Simulation summary

theta-Al2O3 (space group C2/m), S on O's site next to a vacancy of O, in the lowest form on its migration path by r2SCAN (remark: a rival form or path lies close; not checked against measurements) -> lowest principal value of the elastic dipole (positive if it expands the crystal) (charge +2, Fermi level at the valence band top) 13.0 eV, middle principal value of the elastic dipole (positive if it expands the crystal) (charge +2, Fermi level at the valence band top) 20.3 eV, highest principal value of the elastic dipole (positive if it expands the crystal) (charge +2, Fermi level at the valence band top) 31.3 eV
α-cristobalite SiO2(101) with 4.9 single silanols per nm², band of the Si-O stretch of O bonded to In and Si (one mode per cell) at the reacting site before the step In-O-H* + HfCl4 → In-O-HfCl3* + HCl (earlier: InMe3 binds at O-H and loses Me as CH4, then H2O replaces the grafted group's Me with OH, releasing CH4 (twice)), 1.6 nm² cell by r²SCAN+rVV10 (remark: not checked against measurements) -> infrared intensity (per cell, field normal to the surface) 160 km/mol
β-Ga2O3, In_Ga-Be_Ga complex, charge +1, spin 1, on the Ga site with 4 O at a mean 1.84 Å and the Ga site with 6 O at a mean 2.00 Å, about C1 symmetry, nucleus: O with 1 Be at 1.73 Å and 2 Ga at 1.93 to 2.11 Å, 2.59 Å from the atom with the most spin by r²SCAN on HSE06 geometries (remark: in a test radical the isotropic part was over 25% off the all-electron value) -> isotropic ¹⁷O hyperfine coupling a -48.7 MHz, axial ¹⁷O hyperfine coupling b (A∥ = a + 2b) -50.9 MHz
monoclinic HfO2 (space group P21/c, No. 14), Ti_Hf-Ca_Hf complex, charge -1, spin 1/2, about C1 symmetry, nucleus: O with 3 Hf at 2.05 to 2.13 Å, 2.73 Å from the atom with the most spin by r²SCAN on HSE06 geometries (remark: this charge is never the stable one) -> net spin on the atom (in its Voronoi cell) 0.025 electrons
pristine (10-10) facet of Ru, ordered monolayer of the thiol C4H10S (R-SH → RS* + ½ H2, R = butyl) by rev-vdW-DF2 (remark: this kind of calculation missed its lab check) -> packing density with the lowest energy per molecule (out of 3.49 and 4.36) 4.36 molecules/nm²
non-crystalline In-Zn oxide of metal composition In:Zn = 1:1, In atom (bonded to 6 O; 3.49 Å from the defect) at an O vacancy (charge +2; the missing O was bonded to 2 In and 2 Zn; nearest metals In at 2.1 Å, In at 2.2 Å, Zn at 2.4 Å, Zn at 2.7 Å and Zn at 3.3 Å) by LAK on r²SCAN geometries (remark: such values missed their lab check, which had only other elements; a learned potential made the glass) -> quadrupole coupling C_Q of ¹¹⁵In -147 MHz
CH3CH(CH2)CH3 adlayer on the Al-terminated Ni2Al3(10-11) surface, slab cell with a surface area of 1.21 nm² by RPBE//rev-vdW-DF2 (remark: not checked against measurements; the surface itself rearranges; a forced packing, past saturation) -> mean formation energy per adsorbate (7.4 per nm², against CH4(g) and H2(g)) 5.83 eV
amorphous HfO2 sandwiched between W(110) electrodes with 6.2 additional O atoms/nm², Hf atom (bonded to 6 O at 2.03 to 2.37 Å and 1 H at 2.17 Å; bonded to the added H; 3.0 Å into the amorphous HfO2 from the electrode's outer plane) at H on O's site (1.3 Å outside the electrode's outer plane) in a stack by LAK ΔSCF on r²SCAN geometries (remark: atoms' shifts narrowly missed their lab check; one small model of the interface; the stack has a lower, rebuilt form; without the defect, a final state screened by an electron from the metal, up to 1 eV under the poorly screened one; a final state screened by an electron from the metal, up to 1 eV under the poorly screened one; the frozen core made Hf's shifts 21% too large in test molecules) -> core-level Hf 4f binding-energy shift (relative to the same atom without the defect) -0.22 eV
zinc blende InP, Si_In-N_P complex, charge +1, C3v symmetry, local vibrational mode: the 6th highest of 6, 2-fold degenerate, in a phonon gap by r2SCAN -> share of the mode's kinetic energy (on the defect's Si) 0.27, share of the mode's kinetic energy (on a P 2.37 Å from the defect's Si, the highest in share of 3 such) 0.12, share of the mode's kinetic energy (on a P 2.37 Å from the defect's Si, the 2nd highest in share of 3 such) 0.12, share of the mode's kinetic energy (on the defect's N) 0.10, share of the mode's kinetic energy (on a P 2.37 Å from the defect's Si, the 3rd highest in share of 3 such) 0.10
CH3 adsorbed on Al-terminated Al3Ti(110) precovered with 10.0 Cl per nm², 1.4 nm² cell by rev-vdW-DF2 (remark: the surface itself rearranges; the layer rearranges into a lower form than its reference; an adsorbed state may be short-lived; may include a further rebuilding of the surface) -> shortest bond from adsorbate C to surface Al 1.98 Å, C-H bond length within the adsorbate 1.10 Å
wurtzite AlN (space group P63mc, No. 186), V_N-Zr_Al complex, charge +1, spin 1/2, about Cs symmetry, nucleus: Zr with 4 N at 2.04 to 2.79 Å, part of the defect and with the most spin by PBEsol on HSE06 geometries -> net spin on the atom (in its Voronoi cell) 0.418 electrons
O-site vacancy near the SiO2 (nitrided)/SiC (4H, polar faces) interface, 5.6 Å into the amorphous SiO2 from interface 1, the Si face, (0001), of 4H-SiC against nitrided SiO2, total charge 0, reaction: Si-Si + HF → Si-F + H-Si by RPBE (remark: one path at one site in one model; may include a change elsewhere in the stack; more than one step, with one saddle converged; not checked against measurements) -> energy of the transition state relative to the neutral site alone and HF in the gas 1.74 eV
non-crystalline Ga-Zn oxide of metal composition Ga:Zn = 5:1, O atom (bonded to 3 Ga at 1.84 to 1.96 Å), non-defective cell, melt-quench realization 4 by HSE06 on r²SCAN geometries (remark: such values missed their lab check; a learned potential made the glass) -> quadrupole coupling C_Q of ¹⁷O 5.54 MHz
RuAl (space group Pm-3m, No. 221), randomly distributed substitutional Ge on Al sites, 11.8 defects per 100 lattice sites, i.e. 24% of the Al sublattice by LDA on PBEsol geometries -> density of states at the Fermi level 0.72 states/(eV atom)
non-crystalline In-Ga oxide of metal composition In:Ga = 1:1, O atom (bonded to 2 In and 1 Ga at 1.85 to 2.09 Å), non-defective cell, melt-quench realization 8 by r2SCAN (remark: such values missed their lab check; a learned potential made the glass) -> quadrupole coupling C_Q of ¹⁷O 5.02 MHz, field-gradient asymmetry η 0.36
4H-SiC, Si_C-Sc_Si complex, 4H polytype, charge 0, spin 1/2, on the quasi-cubic site of C and the quasi-cubic site of Si, about C3v symmetry, nucleus: Si with 3 Si at 2.17 to 2.18 Å and 1 Sc at 2.53 Å, part of the defect and with the most spin by PBEsol on HSE06 geometries -> net spin on the atom (in its Voronoi cell) 0.396 electrons